Computed values

HgZn2S3 (Imm2), (100) surface, 7.8 Å film / LDA / electron affinity 4.6 eV
SnBi$_{2}$FeO$_{6}$(0 1 0) slab (P2$_{1}$/c, monoclinic), 12.0 Å slab / r2SCAN / electron affinity 3.5 eV
Sc$_{2}$SbSe(11$\bar{2}$0) slab (P$\bar{6}$m2, hexagonal), 3.9 Å slab / HSE06 / density of states within about 0.2 eV of the Fermi level 0.364 states/eV per atom
SrScAs (I4/mmm) / vdW-DF3-opt2 / density of states within about 0.4 eV of the Fermi level 1.094 states/eV per atom
GaS (R$\bar{3}$m, rhombohedral), Hf substituting for Ga (HfGa), substituted fraction x = 1/14 / r²SCAN+D3(BJ) / substitution energy 0.8 eV
Sn$_{3}$Rh$_{4}$Y$_{2}$Mg$_{2}$Si (Cm, monoclinic) / HSE06 (remark: doubtful: it includes the strain energy of another functional's geometry) / formation energy -0.9 eV per atom
CuYSi(11$\bar{2}$0) slab (P$\bar{6}$m2, hexagonal), 8.1 Å slab / PET-OMat-S (machine-learned potential) / surface energy 1.5 J/m²
IrCo4 (I4/m) / PET-OMat-S (machine-learned potential) / lowest optical phonon at the zone centre (negative if imaginary) 148.8 cm⁻¹
ordered Mg$_{0.8}$Zn$_{0.2}$Rh (P4/mmm, tetragonal) / HSE06 / density of states within about 0.2 eV of the Fermi level 0.361 states/eV per atom
CuIr$_{3}$La$_{2}$P$_{4}$ (P$\bar{4}$m2, tetragonal), neutral La vacancy (VLa), supercell size: 30 atoms / PBEsol / density of states within about 0.4 eV of the Fermi level 0.485 states/eV per atom
W3Mo2S6Se4 (Cm), sheet, 2 layers / r²SCAN+D3(BJ) / hole mass (harmonic mean over directions) 1.099 m_e
Ir2MnTe6, (010) film, about 8 Å thick (on the ordered crystal's own axes), with Nb for the outermost Ir / HSE06 / work function 4.9 eV